Computed values

We ran PBE0-D3(BJ) on the gas-phase reaction Al(iPr-amd)I2 → AlHI2 + CH3CH(CH3)NC(CH3)NC(CH3)CH3 (iPr-amd: N,N'-diisopropylacetamidinate) (remark: not checked against measurements) and found that its enthalpy of reaction at 298 K is 322.5 kJ/mol and its entropy of reaction at 298 K and 1 bar is 205 J/(mol K).
We ran PW6B95-D3(BJ)//ωB97X-D3(BJ) (ωB97X-V for some structures) on the gas-phase ligand exchange Ru(Me-amd)2(CO)2 + AlH3 → RuH(Me-amd)(CO)2 + AlH2(Me-amd) (Me-amd: N,N'-dimethylacetamidinate) (remark: not checked against measurements) and found that its ΔH_rxn at 298 K is -135.8 kJ/mol.
We ran ωB97M-V//PBE0-D3(BJ) on the gas-phase reaction InMe2(dmp) + HF → InMeF(dmp) + CH4 (dmp: 3-dimethylaminopropyl) (remark: not checked against measurements) and found that its enthalpy of reaction at 298 K is -127.6 kJ/mol, its reaction Gibbs free energy at 298 K and 1 bar is -126 kJ/mol, its reaction Gibbs free energy at 500 K and 1 bar is -125 kJ/mol and its reaction Gibbs free energy at 700 K and 1 bar is -123 kJ/mol.
We ran PBE0-D3(BJ) on the gas-phase reaction NbOCl3 → NbCl3 + O (remark: not checked against measurements) and found that its enthalpy of reaction at 298 K is 711.0 kJ/mol and its entropy of reaction at 298 K and 1 bar is 162 J/(mol K).
We ran r2SCAN-D4//PBE0-D3(BJ) on the gas-phase reaction Ru(PhEt)(chd) → Ru(PhEt) + chd (PhEt: ethylbenzene, chd: 1,3-cyclohexadiene) (remark: not checked against measurements) and found that its enthalpy of reaction at 298 K is 360.6 kJ/mol.
We ran ωB97M-V//PBE0-D3(BJ) on the gas-phase reaction SiMe2(OMe)2 + HF → SiMeF(OMe)2 + CH4 and found that its enthalpy of reaction at 298 K is -156.3 kJ/mol, its reaction Gibbs free energy at 298 K and 1 bar is -157 kJ/mol, its reaction Gibbs free energy at 500 K and 1 bar is -156 kJ/mol and its reaction Gibbs free energy at 700 K and 1 bar is -155 kJ/mol.
When the gas-phase ligand-exchange reaction WCl6 + AlH(CH3)2 → WHCl5 + Al(CH3)2Cl is calculated with CCSD(T)//ωB97X-D3(BJ) (remark: not checked against measurements), the ΔH_rxn at 298 K is -96.2 kJ/mol.
We ran r2SCAN+rVV10//PBE0-D3(BJ) on the gas-phase reaction Rh(MeCp)(chd) → Rh(MeCp) + chd (chd: 1,3-cyclohexadiene) (remark: not checked against measurements) and found that its enthalpy of reaction at 298 K is 362.1 kJ/mol.
We ran ωB97M-V//ωB97X-D3(BJ) on the gas-phase abstraction TiF4 + SiCl3 → TiF3 + SiCl3F (remark: this method missed its lab check on transition metals' reaction enthalpies) and found that its ΔH_rxn at 298 K is -112.8 kJ/mol, its reaction free energy ΔG at 100 °C and 1 bar is -115.2 kJ/mol, its reaction free energy ΔG at 200 °C and 1 bar is -115.6 kJ/mol, its reaction free energy ΔG at 300 °C and 1 bar is -116.0 kJ/mol and its reaction free energy ΔG at 400 °C and 1 bar is -116.3 kJ/mol.
We ran optB88-vdW//PBE0-D3(BJ) on the gas-phase reaction BH2OH → BH2O + H (remark: not checked against measurements) and found that its enthalpy of reaction at 298 K is 389.3 kJ/mol.
We ran CCSD(T)//ωB97X-D3(BJ) on the gas-phase ligand-exchange reaction MoF5 + Si2H6 → MoHF4 + SiH3SiH2F (remark: not checked against measurements) and found that its ΔH_rxn at 298 K is -34.5 kJ/mol.
We ran PBE0-D3(BJ) on the gas-phase reaction Mg(NEtMe)2 → Mg(NHMe)(NEtMe) + C2H4 (remark: not checked against measurements) and found that its enthalpy of reaction at 298 K is 101.9 kJ/mol and its entropy of reaction at 298 K and 1 bar is 181 J/(mol K).
We ran PBE0-D3(BJ) on the gas-phase reaction Cu(dmap)2 → Cu(CH3N(CH3)CH2CHO)(dmap) + CH3 (dmap: 1-dimethylamino-2-propoxide) (remark: not checked against measurements; a species has a lower, rearranged form) and found that its enthalpy of reaction at 298 K is 288.8 kJ/mol and its entropy of reaction at 298 K and 1 bar is 197 J/(mol K).
When the gas-phase ligand-exchange reaction GeCl4 + Si2H6 → GeHCl3 + SiH3SiH2Cl is calculated with PBE0-D3(BJ)//ωB97X-D3(BJ) (remark: not checked against measurements), the ΔH_rxn at 298 K is -26.2 kJ/mol.
When the gas-phase reaction Nb(CH3O)5 → Nb(CH3O)4 + CH3O is calculated with rev-vdW-DF2//PBE0-D3(BJ) (remark: not checked against measurements), the enthalpy of reaction at 298 K is 382.5 kJ/mol.
When the gas-phase reaction Ru(EtCp)2 → Ru(EtCp) + EtCp is calculated with r2SCAN+rVV10//PBE0-D3(BJ) (remark: not checked against measurements), the enthalpy of reaction at 298 K is 576.4 kJ/mol.
We ran CCSD(T)//ωB97X-D3(BJ) on the gas-phase ligand-exchange reaction NbF5 + SiH(CH3)3 → NbHF4 + SiF(CH3)3 (remark: not checked against measurements) and found that its ΔH_rxn at 298 K is 5.0 kJ/mol.
We ran ωB97M-V//PBE0-D3(BJ) on the gas-phase reaction CHCCHCHCCH → CHCCHCHCC + H (remark: not checked against measurements) and found that its enthalpy of reaction at 298 K is 525.7 kJ/mol.
When the gas-phase ligand-exchange reaction SiBr4 + SiH3N(CH3)2 → SiBr3N(CH3)2 + SiH3Br is calculated with CCSD(T)//ωB97X-D3(BJ) (remark: not checked against measurements), the ΔH_rxn at 298 K is -38.0 kJ/mol.
When the gas-phase reaction Ir(EtCp)(CO)2 + H2 → IrH(CO)2 + EtCpH is calculated with r2SCAN-D4//PBE0-D3(BJ) (remark: not checked against measurements), the enthalpy of reaction at 298 K is 202.5 kJ/mol.
When the gas-phase reaction CH3C(CH2)NCCH2 → CH3CCH2 + CH2CN is calculated with CCSD(T)//PBE0-D3(BJ) (remark: not checked against measurements), the enthalpy of reaction at 298 K is 270.0 kJ/mol.
When the gas-phase reaction Ge(OtBu)4 + HF → GeF(OtBu)3 + tBuOH is calculated with PBE0-D3(BJ) (remark: not checked against measurements), the enthalpy of reaction at 298 K is -21.1 kJ/mol and the entropy of reaction at 298 K and 1 bar is 66 J/(mol K).
When the gas-phase reaction SiBr(CH3)3 → C2H6 + SiBrCH3 is calculated with rev-vdW-DF2//PBE0-D3(BJ) (remark: not checked against measurements), the enthalpy of reaction at 298 K is 223.9 kJ/mol.
When the gas-phase reaction HfBr3 → HfBr2 + Br is calculated with ωB97M-V//PBE0-D3(BJ) (remark: not checked against measurements; spin-contaminated), the enthalpy of reaction at 298 K is 412.7 kJ/mol.